DFT results

VPt in P4/mmm, +1% biaxial strain in the (001) plane by DFT-r2SCAN -> wavenumber of the lowest-lying optical phonon at the Brillouin zone centre (negative if imaginary) 168.3 cm^-1
RhPb2 in I4/mcm, on the lattice of RhSn2 by DFT-PBEsol -> wavenumber of the lowest-lying optical phonon at the Brillouin zone centre (negative if imaginary) 82.20 cm^-1
AlB4P3As2 in R3m, at 3 GPa by GFN1-xTB (tight binding) -> wavenumber of the lowest-lying optical phonon at the Brillouin zone centre (negative if imaginary) 39.97 cm^-1
AlZn3Ni4 in I4/mmm, at 2.5 GPa by HSE03 -> wavenumber of the lowest-lying optical phonon at the Brillouin zone centre (negative if imaginary) 161.2 cm^-1